We ran r2SCAN on Nb$_2$Pt$_3$Ta (Pmma, No. 51) (remark: metallic, and in good metals electrons carry most of the heat) and found that its bulk over shear modulus is 2.02, its longitudinal sound speed is 5.08 km/s, its transverse sound speed is 2.77 km/s, its mean sound speed is 3.09 km/s, its Debye temperature is 364 K and its minimum lattice thermal conductivity is 0.92 W/(m K).
We ran r2SCAN on double perovskite Ba$_2$O$_6$SbY and found that its bulk over shear modulus is 1.66, its longitudinal sound speed is 6.34 km/s, its transverse sound speed is 3.66 km/s, its mean sound speed is 4.07 km/s, its Debye temperature is 491 K and its minimum lattice thermal conductivity is 1.3 W/(m K).
When AgDySi (P$\bar{6}$2m, No. 189) is calculated with r2SCAN (remark: metallic, and in good metals electrons carry most of the heat), the bulk over shear modulus is 1.61, the longitudinal sound speed is 4.60 km/s, the transverse sound speed is 2.68 km/s, the mean sound speed is 2.98 km/s, the Debye temperature is 328 K and the minimum lattice thermal conductivity is 0.76 W/(m K).
We ran r2SCAN on ClEu$_2$H$_3$ (P$\bar{3}$m1, No. 164) and found that its bulk over shear modulus is 1.56, its longitudinal sound speed is 3.68 km/s, its transverse sound speed is 2.16 km/s, its mean sound speed is 2.40 km/s, its Debye temperature is 284 K and its minimum lattice thermal conductivity is 0.71 W/(m K).